Computed values

According to r2SCAN+SOC, a neutral zirconium-on-niobium antisite in Zr2Nb (space group P4/nmm, No. 129) (Nb-rich limit, 24-atom supercell) (remark: doubtful: it includes the strain energy of another functional's geometry) has a formation energy of 0.21 eV.

At the r2SCAN meta-GGA level, a neutral Rh vacancy (site 2 of 4) in Ti2IrRh9 (space group P4/mmm) (48-atom cell, from the pure elements) shows a formation energy of 2.78 eV.

According to HSE06+D3(BJ), a neutral indium-on-gallium antisite (next to 1 In and 3 S) in In3GaSe2S2 (space group Pm, No. 6) (32-site supercell, all Δμ = 0 relative to the elemental phases) (remark: doubtful: it includes the strain energy of another functional's geometry) has a formation energy of -0.03 eV.

At the SevenNet-l3i5 (machine-learned potential) level, a neutral copper self-interstitial in CuHg2GaTe4 (space group I-4, No. 82) (32-site supercell, all Δμ = 0 relative to the elemental phases) shows a formation energy of 0.69 eV.

According to r2SCAN meta-GGA, a neutral Tl vacancy in CaTl2Br4 (space group P-1) (35-atom cell, from the pure elements) (remark: doubtful: it includes the strain energy of another functional's geometry) has a formation energy of 2.58 eV.

According to DFT-LDA, a neutral vacant indium site (site 4 of 6) in In6GaPAs6 (space group P1, No. 1) (42-site supercell, all Δμ = 0 relative to the elemental phases) (remark: doubtful: it includes the strain energy of another functional's geometry) has a formation energy of 3.74 eV.

According to GGA-PBEsol, a neutral vacant hafnium site (3-fold site) in Hf4SiC2 (space group P2_1/m, No. 11) (28-site supercell, all Δμ = 0 relative to the elemental phases) has a formation energy of 5.05 eV.

At the r2SCAN meta-GGA level, a neutral vacant oxygen site (site 1 of 3) in YGaO3 (space group C2/c, No. 15) (40-site supercell, all Δμ = 0 relative to the elemental phases) shows a formation energy of 5.34 eV.

According to GGA-PBEsol, a neutral vacant germanium site in CoGeTe (space group Pbca, No. 61) (24-site supercell, all Δμ = 0 relative to the elemental phases) has a formation energy of 2.78 eV.

According to HSE06 hybrid DFT, a neutral hafnium-on-ruthenium antisite in HfRuPtSi2 (space group I-4m2, No. 119) (45-site supercell, all Δμ = 0 relative to the elemental phases) (remark: doubtful: it includes the strain energy of another functional's geometry) has a formation energy of 2.11 eV.

At the MS-PBEl level, a neutral vacant vanadium site in TaVB3 (space group Cmcm, No. 63) (50-site supercell, all Δμ = 0 relative to the elemental phases) (remark: doubtful: it includes the strain energy of another functional's geometry) shows a formation energy of 3.63 eV.

At the HSE06 hybrid DFT level, a neutral O vacancy (site 3 of 5) in Bi3NbO7 (space group C2221) (44-atom cell, from the pure elements) (remark: doubtful: it includes the strain energy of another functional's geometry) shows a formation energy of 3.06 eV.

According to GGA-PBEsol, a neutral vacant carbon site in Al2C (space group P6_3/mmc, No. 194) (C-rich limit, 54-atom supercell) has a formation energy of 1.81 eV.

At the r2SCAN+D3(BJ)-ATM level, a neutral vacant nitrogen site (site 3 of 6) in ScIn3Ga2N6 (space group P3m1, No. 156) (36-site supercell, all Δμ = 0 relative to the elemental phases) shows a formation energy of 2.11 eV.

According to GGA-PBEsol, a neutral vacant vanadium site in aluminium vanadate (space group Pnc2, No. 30) (24-site supercell, all Δμ = 0 relative to the elemental phases) has a formation energy of 14.93 eV.

According to PET-MAD-S 1.6 (machine-learned potential), a neutral copper self-interstitial in LaCu4AsP2 (space group P4/nmm, No. 129) (32-site supercell, all Δμ = 0 relative to the elemental phases) has a formation energy of 0.75 eV.

According to r2SCAN meta-GGA, a neutral Al vacancy (site 1 of 2) in Ga2Al3As5 (space group C2) (40-atom cell, from the pure elements) has a formation energy of 4.47 eV.

According to MACE-MPA-0 (machine-learned potential), a neutral vacant titanium site in KLaTi2O6 (space group P4/mmm, No. 123) (40-site supercell, all Δμ = 0 relative to the elemental phases) has a formation energy of 14.01 eV.

According to MACE-MPA-0 (machine-learned potential), a neutral nitrogen-on-carbon antisite in MnC2N2S2 (space group P-1, No. 2) (28-site supercell, all Δμ = 0 relative to the elemental phases) (remark: doubtful: it includes the strain energy of another functional's geometry) has a formation energy of 0.35 eV.

At the r2SCAN+D3(BJ)-ATM level, a neutral strontium-on-calcium antisite in Sr2CaNbO6 (space group P2_1/c, No. 14) (40-site supercell, all Δμ = 0 relative to the elemental phases) shows a formation energy of 0.80 eV.

According to r2SCAN+SOC, a neutral Ca-on-Ba antisite in Ba2Sr2Ca3 (space group R-3m) (28-atom cell, from the pure elements) (remark: doubtful: it includes the strain energy of another functional's geometry) has a formation energy of 0.09 eV.

At the r2SCAN+rVV10 level, a neutral vacant tin site in PbSnS2 (space group R-3m, No. 166) (32-site supercell, all Δμ = 0 relative to the elemental phases) shows a formation energy of 0.81 eV.

At the LAK level, a neutral Ge interstitial in Si3CGe2 (space group Cm) (36-atom cell, from the pure elements) (remark: doubtful: it includes the strain energy of another functional's geometry) shows a formation energy of 4.16 eV.

According to r2SCAN meta-GGA, a neutral gallium-on-nitrogen antisite in Y2ScGaN (space group P4/mmm, No. 123) (30-site supercell, all Δμ = 0 relative to the elemental phases) has a formation energy of 7.06 eV.

According to GGA-PBEsol, a neutral silver self-interstitial in Sr2CaAg2 (space group P4/mbm, No. 127) (30-site supercell, all Δμ = 0 relative to the elemental phases) has a formation energy of 0.57 eV.

According to GGA-PBEsol, a neutral vacant platinum site in iron platinum (space group Pmma, No. 51) (Fe-rich limit, 32-atom supercell) has a formation energy of 2.07 eV.

At the r2SCAN+rVV10 level, a neutral vacant molybdenum site (next to 2 S and 4 Se) in NbMo3S3Se5 (space group Cm, No. 8) (24-site supercell, all Δμ = 0 relative to the elemental phases) shows a formation energy of 5.44 eV.

According to r2SCAN meta-GGA, a neutral aluminum-on-yttrium antisite in Y2Au3Al4Sn (space group P-4m2, No. 115) (40-site supercell, all Δμ = 0 relative to the elemental phases) has a formation energy of 3.63 eV.

According to GGA-PBEsol, a neutral vacant indium site (site 4 of 5) in Au3In5Sn (space group P3m1, No. 156) (36-site supercell, all Δμ = 0 relative to the elemental phases) has a formation energy of 0.96 eV.

According to PET-OMAD-S (machine-learned potential), a neutral Pt vacancy (next to 4 Mo and 8 Pt) in MgMoPt6 (space group P4/mmm) (32-atom cell, from the pure elements) has a formation energy of 1.88 eV.

According to HSE06 hybrid DFT, a neutral vacant strontium site (site 2 of 2) in BaSr2Cu (space group R3m, No. 160) (28-site supercell, all Δμ = 0 relative to the elemental phases) (remark: doubtful: it includes the strain energy of another functional's geometry) has a formation energy of 0.70 eV.

At the r2SCAN+SOC level, a neutral vacant lead site (next to 6 S) in Pb3S2Se (space group P4/mmm, No. 123) (24-site supercell, all Δμ = 0 relative to the elemental phases) (remark: doubtful: it includes the strain energy of another functional's geometry) shows a formation energy of 2.52 eV.